Computed values

Calculations on a nanosheet of MoSSe in P-3m1 (2 layers) with PBEsol yield an electron affinity of 4.56 eV. Calculations on the (11-20) surface of ZnGeN2 in R3m (8.1 Å film) with r2SCAN yield a surface energy of 1.35 J/m2. With HSE06@PBE, we obtain for the ZrSiC2 (10-10) surface in P6_3mc (8.6 Å film) an ionization energy of 3.44 eV. Calculations on a substitutional Ge impurity at the Al site (Ge_Al) in ScAlO3 in R32 (1 in 8) with PBE0 yield a calculated widest gap near the Fermi level of 3.479 eV, a calculated gap between filled and empty levels of 1.901 eV, a net spin moment of the cell of 1 μB and a largest spin moment on one atom of 0.347 μB. Calculations on the AuCuGe2 (10-10) surface in P-3m1 (13.7 Å film) with PBE yield a surface energy of 0.61 J/m2. Calculations on ordered Hf0.6Zr0.4 in C2/m with PBE yield a shortest distance between two atoms of 3.136 Å. Calculations on Pb2LaNbS6 in Pmm2 with PBE yield a calculated band gap of 0.32 eV. With MS2, we obtain for a substitutional Te impurity at the As site (Te_As) (site 2 of 3) in Ca2Be4As3P in P1 (1 in 15) (remark: doubtful: it includes the strain energy of another functional's geometry) a substitution energy of 1.10 eV. Calculations on the La3SiI5 (010) surface in P-1 (8.7 Å film) with PBEsol+D3 yield an ionization energy of 4.03 eV. With PBE, we obtain for the ordered Mg0.8Zn0.2O (001) surface in Immm (22.1 Å film) (remark: doubtful: it includes the strain energy of another functional's geometry) a surface energy of 2.14 J/m2. With PBE, we obtain for Ta substituting for Mo in SnMoS4 in P-6m2 (1 in 4) (remark: doubtful: it includes the strain energy of another functional's geometry) a substitution energy of -1.26 eV. With r2SCAN, we obtain for the (11-20) surface of Cd2HgS2Te in P3m1 (4.3 Å film) an ionization energy of 5.85 eV. With PET-MAD-S 1.6 (machine-learned potential), we obtain for the (010) surface of orthorhombic NiGe in Pnma (3.5 Å film) a surface energy of 1.29 J/m2. Calculations on the GaAl2Sb3 (11-20) surface in P3m1 (4.3 Å film) with PBE yield an ionization energy of 4.83 eV. With PBEsol, we obtain for the HfSiO4 (100) surface in Pmn2_1 (7.5 Å film) (remark: doubtful) a surface energy of 1.20 J/m2. Calculations on a neutral Al antisite on the B site (Al_B) in AlBN2 in R3m (28-atom cell, from the pure elements) with LDA (remark: doubtful: it includes the strain energy of another functional's geometry) yield a formation energy of -1.50 eV.